Computed values

* CaBe2P2 [P-3m1]: r²SCAN+rVV10 mass per unit volume 2.50 g/cm³, E_compound − E_competing phases -125 meV per atom, atomisation energy per atom 4.29 eV per atom
* Sr3Mo2O9 [R-3c]: DFT (r2SCAN) mass per unit volume 5.38 g/cm³, E_compound − E_competing phases 69 meV per atom, atomisation energy per atom 5.75 eV per atom
* johannsenite (MnCaSi2O6): r²SCAN+U mass per unit volume 3.55 g/cm³ [measured: density = 3.522 g/cm³ (johannsenite, from X-ray cell)]
* Ag3Pd2Sr [#191]: DFT (r2SCAN) mass per unit volume 8.55 g/cm³, E_compound − E_competing phases 8 meV per atom, atomisation energy per atom 3.43 eV per atom, DOS at E_F 0.29 per eV per atom
* Fe2O(PO4) [Pnma]: r²SCAN+U mass per unit volume 4.13 g/cm³, E_compound − E_competing phases 1 meV per atom [measured: density = 4.039 g/cm³ (α, single crystal)]
* SnIn2ZnO6 [#146]: r²SCAN+rVV10 mass per unit volume 7.09 g/cm³, E_compound − E_competing phases 33 meV per atom, atomisation energy per atom 4.59 eV per atom
* ZnHPO4·H2O [#1]: r²SCAN+rVV10 mass per unit volume 3.30 g/cm³, E_compound − E_competing phases 30 meV per atom, atomisation energy per atom 4.34 eV per atom
* CsScW2O8 [P-3m1]: DFT (r2SCAN) mass per unit volume 4.65 g/cm³, E_compound − E_competing phases 5 meV per atom, atomisation energy per atom 6.32 eV per atom
* Cr2O3 [R-3c]: r²SCAN+U mass per unit volume 5.20 g/cm³, E_compound − E_competing phases -156 meV per atom [measured: density = 5.21 g/cm³ (corundum)]
* CuYPbS3 [#62]: r²SCAN+rVV10 mass per unit volume 5.90 g/cm³, E_compound − E_competing phases -12 meV per atom, atomisation energy per atom 4.79 eV per atom [measured: CuYPbS3 (orthorhombic): density = 5.818 g/cm³ (calculated from lattice parameters, X-ray diffraction)]
* Sc2Ti2O7 [C2/m]: r²SCAN+U+rVV10 mass per unit volume 3.45 g/cm³, E_compound − E_competing phases 35 meV per atom
* PbCsF3 [#161]: DFT (r2SCAN) mass per unit volume 5.97 g/cm³, E_compound − E_competing phases -15 meV per atom, atomisation energy per atom 3.93 eV per atom [measured: PbCsF3 (Pm-3m): density = 6 g/cm³]
* NbTi3 [#225]: DFT (r2SCAN) mass per unit volume 5.54 g/cm³, E_compound − E_competing phases 60 meV per atom, atomisation energy per atom 5.06 eV per atom, DOS at E_F 1.00 per eV per atom
* PtTi2 [#227]: DFT (r2SCAN) mass per unit volume 9.57 g/cm³, E_compound − E_competing phases 59 meV per atom, atomisation energy per atom 5.75 eV per atom, DOS at E_F 0.46 per eV per atom
* Bi3Te2Se [#164]: DFT (r2SCAN) mass per unit volume 7.67 g/cm³, E_compound − E_competing phases 2 meV per atom, atomisation energy per atom 2.60 eV per atom, DOS at E_F 0.04 per eV per atom
* Gd4AsSe3 [#139]: DFT (r2SCAN) mass per unit volume 7.84 g/cm³, E_compound − E_competing phases 1 meV per atom, atomisation energy per atom 5.32 eV per atom, DOS at E_F 0.47 per eV per atom
* YZnGe [P63/mmc]: rev-vdW-DF2 mass per unit volume 6.29 g/cm³, E_compound − E_competing phases -53 meV per atom, DOS at E_F 0.19 per eV per atom
* Pb4As3 [#166]: r²SCAN+rVV10 mass per unit volume 8.91 g/cm³, E_compound − E_competing phases 9 meV per atom, atomisation energy per atom 3.18 eV per atom, DOS at E_F 0.30 per eV per atom
* Sn2Ga2S5 [#33]: DFT (r2SCAN) mass per unit volume 4.09 g/cm³, E_compound − E_competing phases -6 meV per atom, atomisation energy per atom 3.68 eV per atom [measured: density = 4.25 g/cm³ (orthorhombic, calculated from X-ray cell)]
* InSiSe3 [#162]: r²SCAN+rVV10 mass per unit volume 5.04 g/cm³, E_compound − E_competing phases -51 meV per atom, atomisation energy per atom 3.72 eV per atom
* TaSc2C2 [#156]: DFT (r2SCAN) mass per unit volume 6.69 g/cm³, atomisation energy per atom 6.81 eV per atom, DOS at E_F 0.48 per eV per atom
* Ti4GeSi3 [#11]: DFT (r2SCAN) mass per unit volume 4.81 g/cm³, E_compound − E_competing phases 14 meV per atom, atomisation energy per atom 5.33 eV per atom, DOS at E_F 0.23 per eV per atom
* Al2Y2LiO5S2 [#71]: DFT (r2SCAN) mass per unit volume 4.05 g/cm³, E_compound − E_competing phases 193 meV per atom, atomisation energy per atom 5.94 eV per atom, DOS at E_F 0.27 per eV per atom
* CrTiVTe4 [Cm]: DFT (r2SCAN) mass per unit volume 6.26 g/cm³, E_compound − E_competing phases 12 meV per atom, atomisation energy per atom 3.78 eV per atom, DOS at E_F 0.31 per eV per atom
* GaZnCuSe3 [#20]: r²SCAN+rVV10 mass per unit volume 5.53 g/cm³, E_compound − E_competing phases 4 meV per atom, atomisation energy per atom 3.47 eV per atom
* MgBi2O4 [#12]: DFT (r2SCAN) mass per unit volume 7.99 g/cm³, E_compound − E_competing phases 49 meV per atom, atomisation energy per atom 4.24 eV per atom
* In3Pr2Ca [#123]: DFT (r2SCAN) mass per unit volume 6.33 g/cm³, E_compound − E_competing phases 17 meV per atom, DOS at E_F 0.64 per eV per atom
* Sr2NdBiO6 [P21/c]: hybrid DFT (HSE06) mass per unit volume 6.71 g/cm³, E_compound − E_competing phases -23 meV per atom
* Rh6NbZr [#194]: DFT (r2SCAN) mass per unit volume 11.25 g/cm³, E_compound − E_competing phases 13 meV per atom, atomisation energy per atom 6.24 eV per atom, DOS at E_F 0.71 per eV per atom
* Ag4Ca2Sr [#71]: DFT (r2SCAN) mass per unit volume 5.30 g/cm³, E_compound − E_competing phases 10 meV per atom, atomisation energy per atom 2.78 eV per atom, DOS at E_F 0.44 per eV per atom
* Pd5Mg2Te [#55]: DFT (r2SCAN) mass per unit volume 9.07 g/cm³, E_compound − E_competing phases 16 meV per atom, atomisation energy per atom 3.83 eV per atom, DOS at E_F 0.44 per eV per atom
* Cu2MgGeTe4 [I-42m]: r²SCAN+rVV10 mass per unit volume 5.43 g/cm³, E_compound − E_competing phases 31 meV per atom, atomisation energy per atom 3.31 eV per atom